Computed values

r²SCAN gives NbW2C3 (P-6m2) an a of 2.953 angstrom and a lattice parameter c of 8.558 angstrom.